First-principles data

* monoclinic AgGaCl$_{4}$ (silver tetrachlorogallate) (space group C2/m, #12): MACE-MPA-0+D3(BJ) (machine-learned potential) Voigt–Reuss–Hill shear modulus 8.14 GPa, Young's modulus (Voigt–Reuss–Hill average) 21.29 GPa, Poisson's ratio (Voigt–Reuss–Hill average) 0.308
* tetragonal Fe$_{7}$PtPd$_{6}$ (space group P4/mmm, #123), biaxial ε$_{∥}$ = -0.75%, (001) plane: PBEsol volume per atom 13 Å³ per atom
* GeZr3O8 (space group Pmmm): vdW-DF-cx calculated band gap E$_{g}$ 1.1 eV
* hexagonal SiC (carborundum) (space group P6$_{3}$mc, #186), +1.6% (0001) biaxial strain, out-of-plane dimension fixed: HSE06@PBE calculated min. direct gap 4.101 eV [measured: unstrained SiC (cubic, F-43m): smallest direct gap 6.0 eV (300 K)]
* cubic RuSi$_{2}$ (space group Fm$\bar{3}$m, #225): PBE theoretical density 5.698 g/cm³, average nearest-neighbour interatomic distance 2.460 angstrom, cell length a 5.681 angstrom, ⟨d⟩ from the Ru site to its 8 NNs 2.460 angstrom
* trigonal AlTaC$_{2}$ (space group P3m1, #156): PET-OMat-S (machine-learned potential) volume per atom 12 Å³ per atom
* trigonal GeBi$_{3}$SbTe$_{7}$ (space group P3m1, #156): HSE06@PBE calculated band gap E$_{g}$ 0.8 eV
* MgZn2O3 (space group P3m1), -1.5% biaxial strain in the (10-10) plane: rigid-ion Morse (force field) volume per atom 12 Å³ per atom